DFT results

With PBEsol, we obtain for FeSn2 (Fmmm) (+2% uniaxial strain along [001]) a near-Fermi-level density of states (DOS, window half-width ≈ 0.4 eV) of 0.535 states/eV per atom, a maximum local spin moment of 1.712 μ_B, an energy difference ΔE with respect to the unstrained lattice of 4.079 meV/atom and a uniaxial stress (tension positive) of 3.537 GPa. As measured, unstrained FeSn2 (tetragonal, I4/mcm) has an ordered moment of 1.6 μB (for Fe, neutron diffraction). With GFN1-xTB (tight binding), we obtain for orthorhombic HfSi5C4Ge2 (Pmm2, no. 25) (-0.8% (100) biaxial strain) a near-Fermi-level density of states (DOS, window half-width ≈ 0.4 eV) of 0.123 states/eV per atom. Calculations on orthorhombic ordered TiGe0.5Si1.5 (C222, no. 21) (uniaxial strain ε = +1.2% along [001]) with PBE yield a near-Fermi-level density of states (DOS, window half-width ≈ 0.4 eV) of 0.371 states/eV per atom, an energy difference ΔE with respect to the unstrained lattice of 1.522 meV/atom and a uniaxial stress (tension positive) of 3.214 GPa. Calculations on Co2PtNiGe8 (C2/m) with r2SCAN yield a near-Fermi-level density of states (DOS, window half-width ≈ 0.4 eV) of 0.286 states/eV per atom. With PBEsol, we obtain for Na9Ga4 (Cmcm) (at 2 GPa) (remark: doubtful) a near-Fermi-level density of states (DOS, window half-width ≈ 0.4 eV) of 0.396 states/eV per atom. Calculations on cubic CuNi4FeS8 (F-43m, no. 216) (same cell size and shape as CuCr4FeS8) with PBEsol yield a near-Fermi-level density of states (DOS, window half-width ≈ 0.4 eV) of 0.645 states/eV per atom, a spin polarization near the Fermi level of -22.59 % and a maximum local spin moment of 2.409 μ_B. With GFN1-xTB (tight binding), we obtain for trigonal SnSi3C2Ge2 (P3m1, no. 156) (-1% (0001) biaxial strain) a near-Fermi-level density of states (DOS, window half-width ≈ 0.4 eV) of 0.128 states/eV per atom, an energy difference ΔE with respect to the unstrained lattice of 2.109 meV/atom and a direction-averaged in-plane stress σ_ip (positive for tension) of -1.837 GPa. With PBE, we obtain for Ta2CN (Cm) a near-Fermi-level density of states (DOS, window half-width ≈ 0.4 eV) of 0.497 states/eV per atom. With WC, we obtain for monoclinic TiVO4 (P2_1/c, no. 14) (remark: doubtful) a near-Fermi-level density of states (DOS, window half-width ≈ 0.4 eV) of 0.412 states/eV per atom and a spin polarization near the Fermi level of 79.82 %. With r2SCAN, we obtain for monoclinic HfTi2Nb3N6 (C2/m, no. 12) (uniaxial strain ε = +1% along [001]) a near-Fermi-level density of states (DOS, window half-width ≈ 0.4 eV) of 0.410 states/eV per atom. With PW91, we obtain for orthorhombic MgBi2O5 (Cmcm, no. 63) (pressure: 3 GPa) a near-Fermi-level density of states (DOS, window half-width ≈ 0.4 eV) of 0.294 states/eV per atom. With PBEsol, we obtain for rhombohedral Co3NiSi8 (R-3m, no. 166) a near-Fermi-level density of states (DOS, window half-width ≈ 0.4 eV) of 0.278 states/eV per atom.